DFT results

| crystal | space group | system | method | remark | result |
|---|---|---|---|---|---|
| the reaction CH2C(O)O* → CHC(O)O* + H* on Rh(211) | - | - | harmonic transition-state theory on rev-vdW-DF2 | this method missed its lab check on barriers | base-10 logarithm of the forward reaction rate constant in s⁻¹ at 200 °C 6.5; base-10 logarithm of the forward reaction rate constant in s⁻¹ at 300 °C 7.7; base-10 logarithm of the forward reaction rate constant in s⁻¹ at 400 °C 8.5; log₁₀(k_−1/s⁻¹), reverse step, per site with θ = 1 for each reacting adsorbate, T = 300 °C 6.8 |
| amorphous InGaZnO4 (cooled at 270 K/ps) | - | In atom (with a share of the trapped electrons; neighbours O at 2.13 and 2.27 Å; H at 2.34 Å; nearest metal Zn at 2.58 Å; 2.34 Å from the defect) at an O vacancy holding one H (charge -1; as H on metal; the missing O was bonded to 2 In and 2 Zn; nearest metals Zn at 1.7 Å, Zn at 1.9 Å, In at 2.7 Å, In at 2.7 Å and Ga at 3.2 Å) | HSE06 ΔSCF on r2SCAN geometries | not checked against measurements; a learned potential made the glass; metals trap two of the electrons, and in HSE06 such forms are almost never as stable as charge +1; includes a lasting rearrangement of the glass; without the cell's charged background, about 0.2 eV higher per unit of positive charge | In 3d core-level shift (CLS) from the mean In binding energy in the pristine film 0.33 eV |
| elementary step *Ir(hfac)(CO)₂ → *Ir(CO)₂ + *hfac over Ir(211) | - | hfac: hexafluoroacetylacetonate | r2SCAN+rVV10//rev-vdW-DF2 | this method puts whole depositions too far uphill | reaction energy relative to isolated adsorbed species, without coadsorbate interactions -0.79 eV |
| beta-Si₃N₄ (0001) with 6.0 OH and 6.0 NH groups per nm² | - | reaction O-H* + Ru(acac)3 → O-Ru(acac)2* + Hacac (Ru(acac)3 = tris(acetylacetonato)ruthenium), 1.50 nm² cell, gas at 10 Pa | transition-state theory on r2SCAN+rVV10 | this method missed its lab check on sticking probabilities; a lower, reacted state exists; the saddle covers only part of the step; the slab has a lower form | log10 of the net rate per site in s⁻¹ at 150 °C, for this reaction in the absence of competing ones -5.6; log10 of the net rate per site in s⁻¹ at 250 °C, for this reaction in the absence of competing ones -5.3; log10 of the net rate per site in s⁻¹ at 350 °C, for this reaction in the absence of competing ones -5.1; log10 of the net rate per site in s⁻¹ at 450 °C, for this reaction in the absence of competing ones -4.9 |
| NH₂/NH₃-terminated AlN(0001), with NH₂ on 3/4 and NH₃ on 1/4 of the topmost Al atoms | - | reaction N-H* + MoO2Br2 → N-MoOBr2(OH)*, 1.00 nm² cell | rev-vdW-DF2//r2SCAN+rVV10 | r2SCAN+rVV10 missed its lab check on barriers; a lower path may exist; a proton moves first, over the path's highest saddle; the polar slab has an unscreened field | transition-state energy of a proton's move on adsorption (relative to the separated reactants) 0.11 eV |
| the reaction MoF5* + SiI3* → MoF4* + SiFI3* on Si-terminated Mo3Si(110) | - | - | rev-vdW-DF2 | - | Mo-F bond length in the transition state (breaking bond) 2.20 angstrom; forming F-Si bond distance at the TS 2.01 angstrom; magnitude of the imaginary frequency at the transition state in the rigid-slab approximation 102 cm⁻¹; net Bader charge of the adsorbate at the transition state -2.39 e; zero-point energy correction to the forward activation energy -0.03 eV |
| monoclinic zirconium dioxide | P2₁/c | As at the O position (As(O)), charge 0, spin 1/2, on the O site with 3 Zr at a mean 2.09 Å, about C1 symmetry, nucleus: O with 4 Zr at 2.14 to 2.36 Å, 3.02 Å from the atom with the most spin | DD-PBE0 on HSE06 geometries | this charge is never the stable one | isotropic ¹⁷O HFCC -14.5 MHz; ¹⁷O axial hyperfine parameter b with A∥ = a + 2b -3.22 MHz; ¹⁷O NQCC -0.94 MHz; net spin within the atom's Voronoi cell 0.027 electrons |
| reaction Ru(C2H5)Cp(CO)2* → RuCp(CO)2* + C2H5* on Ru(0001) precovered with 1.9 (Cp) per nm² | - | 1.59 nm² cell | optB88-vdW//rev-vdW-DF2 | the same calculation in rev-vdW-DF2 missed its lab check on clean surfaces' barriers | forward barrier Ea,fwd, referenced to the adsorbed reactant 0.75 eV; transition-state energy relative to the gas-phase reactant -1.95 eV; ΔΔE_TS (covered − clean, each vs. gas phase) 0.20 eV |
| baddeleyite-type hafnia | - | Y at the Hf position (Y(Hf)), charge 0, spin 1/2, about C1 symmetry, nucleus: Y with 7 O at 2.16 to 2.37 Å, part of the defect, 2.37 Å from the atom with the most spin | PBEsol on HSE06 geometries | a lower, rearranged state exists; the isotropic part lacks core polarization | ⁸⁹Y Fermi contact coupling a_iso 2.37 MHz; Y-89 axial HFCC b (A∥ = a_iso + 2b) -0.03 MHz |
| cubic molybdenum | Im3̄m | ledge along [11̄1] on the (110)-oriented surface, unreconstructed, one layer high, from the vicinal (4 3 -1) surface with terraces 8.9 Å wide | RPBE on rescaled PBEsol geometries | the same calculation in r2SCAN+rVV10 missed its lab check | E_step per period along the step 384 meV; step energy per unit length 139.8 meV/Å |
| the gas-phase reaction Sc(EtCp)3 → Sc(EtCp)2 + EtCp | - | - | PBE0-D3(BJ) | not checked against measurements | BDE at 298 K 282.6 kJ/mol; molar reaction entropy Δ_rS_m at 298 K and 1 bar 216 J/(mol K) |
| gas-phase abstraction Ir(acac)(cod) + OH → Ir(CH3C(O)CHC(CH2)O)(cod) + H2O | - | acac: acetylacetonate, cod: 1,5-cyclooctadiene | ωB97X-D3(BJ) | - | length of the first reactant's carbon–hydrogen bond undergoing reaction 1.10 angstrom; Mayer bond order of the first reactant's reacting carbon–hydrogen bond 0.95; Ir Hirshfeld charge (first reactant) 0.20 e; reaction-centre C charge in the first reactant by Hirshfeld partitioning -0.11 e |